CsCl-type RuAl bicrystal with W-for-Al substitution at its Σ5 (210)[001] symmetric tilt boundary, with 2.51 solute atoms per square nanometre by r2SCAN (remark: the solute's site lies off the boundary plane) → shortest W-Ru distance 2.59 Å, shortest W-Al distance 2.90 Å, shortest W-W distance 2.98 Å, expansion normal to the boundary, relative to the clean one 0.04 Å